Task: estimate the HSE06 on r2SCAN geometries result for a Zn atom (bonded to 4 O at 1.90 to 2.07 Å) in low-density amorphous InGaZnO4 (4.75 g/cm³) (no defects, quench #5) (remark: such values missed their lab check; a learned potential made the glass).
Answer: ⁶⁷Zn quadrupolar coupling constant C_Q -23.1 MHz